Computed values

With r2SCAN+rVV10, we obtain for a surface O atom (bonded to Hf, and to W of the adsorbate; 0.1 Å above the adsorbate-free surface's top heavy atom) beside reacted WCl6 (split into Cl5W (on Hf and O) and Cl (on Hf)) on amorphous HfO2 surface with OH at an areal density of 6.7 nm⁻² (adsorbed at an areal density of 0.84/nm²) (remark: one small patch, and a learned potential made the glass; other products may be lower) a bond distance R(O–Hf) of 2.22 Å and an O–W(ads) bond length of 1.75 Å.